{"formula": "BiTaSe₄", "sg": "Cm", "case": "+2% biaxial strain in the (100) plane, other dimensions held", "xc": "optB88-vdW", "density of states within about 0.2 eV of the Fermi level [states/eV per atom]": 0.340, "energy relative to the unstrained cell [meV/atom]": 7.153, "mean in-plane stress, positive in tension [GPa]": 1.971}
{"formula": "Sc₃Al₂N₅", "sg": "R3̄m", "case": "-1.5% biaxial strain in the (0001) plane", "xc": "PET-OMat-S (machine-learned potential)", "volume [Å³ per atom]": 10.0}